{"compound": "CaZrO3 (calcium zirconium oxide)", "space_group": "Cmcm", "method": "PBEsol", "transverse sound velocity v_t of the polycrystalline aggregate [km/s]": 3.776, "θ_D^el [K]": 541.6}
{"compound": "MgCdZn3Te5 (magnesium cadmium zinc telluride)", "space_group": "Cm", "method": "PBEsol", "transverse sound velocity v_t of the polycrystalline aggregate [km/s]": 1.851, "θ_D^el [K]": 198.4}
{"compound": "Ag-Cu-Pt compound Ag3Cu3Pt", "space_group": "Cmcm", "method": "EAM (force field)", "transverse sound velocity v_t of the polycrystalline aggregate [km/s]": 1.731, "θ_D^el [K]": 238.5}
{"compound": "Zr2TiPd3GeSi2", "space_group": "Imm2", "method": "SevenNet-l3i5 (machine-learned potential)", "transverse sound velocity v_t of the polycrystalline aggregate [km/s]": 2.216, "θ_D^el [K]": 281.4}
{"compound": "Nb4W2SiGe3", "space_group": "Amm2", "method": "MACE-MPA-0 (machine-learned potential)", "transverse sound velocity v_t of the polycrystalline aggregate [km/s]": 3.019, "θ_D^el [K]": 400.3}
{"compound": "Ti15In6BiAs2 (titanium indium bismuth arsenide)", "space_group": "Fmmm", "method": "PET-OMAD-S (machine-learned potential)", "transverse sound velocity v_t of the polycrystalline aggregate [km/s]": 2.286, "θ_D^el [K]": 295.6}
{"compound": "Hf6ReW2Pt3", "space_group": "Cmmm", "method": "PET-OMat-S (machine-learned potential)", "transverse sound velocity v_t of the polycrystalline aggregate [km/s]": 1.979, "θ_D^el [K]": 251.6}
{"compound": "Sr4Pt2Cd6Al5Ga3", "space_group": "Fmm2", "method": "PET-MAD-S 1.6 (machine-learned potential)", "transverse sound velocity v_t of the polycrystalline aggregate [km/s]": 1.822, "θ_D^el [K]": 214.6}
{"compound": "Ta-Ni-Pt compound Ta8NiPt3", "space_group": "P422", "method": "EAM (force field)", "transverse sound velocity v_t of the polycrystalline aggregate [km/s]": 1.806, "θ_D^el [K]": 234.6}
{"compound": "Nb-Sn-Pb compound Nb2SnPb3", "space_group": "Fdd2", "method": "r2SCAN", "transverse sound velocity v_t of the polycrystalline aggregate [km/s]": 2.007, "θ_D^el [K]": 231.7}
{"compound": "Mn5Co", "space_group": "Cmmm", "method": "PBEsol", "remark": "doubtful", "transverse sound velocity v_t of the polycrystalline aggregate [km/s]": 3.946, "θ_D^el [K]": 592.9}
{"compound": "Cs2RbNa15As6 (cesium rubidium sodium arsenide)", "space_group": "P31m", "method": "PET-OMAD-S+D3(BJ) (machine-learned potential)", "transverse sound velocity v_t of the polycrystalline aggregate [km/s]": 1.968, "θ_D^el [K]": 217.1}